r2SCAN+rVV10 gives the (001) surface of Hf2Mo2C3 (C2/m) (15.6 Å film) a surface energy of 2.69 J/m2.